Simulation summary

compound & symmetry & functional & bulk modulus K [GPa] \\
\hline
RbRhTe$_{2}$ & R$\bar{3}$m, No. 166 & DFT-PBEsol & 45 \\